Calculations on the first transition state in the aqueous cleavage of the Ge-Ge bond of Ge(OH)2-Ge on an edge of a ten-atom cage cut from germanium and capped with H, as on a (100) face (a cluster model of germanium) by HF2⁻ (3 further explicit waters, etchant at 1 mol/L, associative path; at this point: Ge-F forms and H transfer) with B3LYP-D4/C-PCM yield a Ge–Ge_LG distance (LG: leaving group) of 2.448 Å, an abs(ν_imag) of 71 cm^-1, a forming Ge–F bond distance of 2.657 Å and an angle between the incoming and leaving groups at the reaction center of 90 °.

With B3LYP-D4/C-PCM, we obtain for the first intermediate in the aqueous cleavage of the Ge-Ge bond of Ge(OH)2-Ge on an edge of a ten-atom cage cut from germanium and capped with H, as on a (100) face (a cluster model of germanium) by F⁻ (3 further explicit waters, etchant at 1 mol/L, associative path; at this point: adduct) a Ge–Ge_LG distance (LG: leaving group) of 2.452 Å, a Ge–F distance to the incoming group of 2.162 Å and an angle θ between the newly formed bond and the bond to the leaving group (LG) of 88 °.